DFT results

DFT-PBEsol predicts that LuSc2InN4 (Pmmm, No. 47) has a hole mass (harmonic mean over directions) of 0.525 m_e, a shear modulus (Hill average) of 129.3 GPa, a Young's modulus (Hill average) of 318.1 GPa, a Poisson's ratio (Hill average) of 0.230 and a longitudinal speed of sound in a polycrystal of 7.001 km/s.
PBEsol+D3 predicts that B7P4Sb3 (R3m) (remark: doubtful: it includes the strain energy of another functional's geometry) has an energy of formation of 0.03 eV per atom.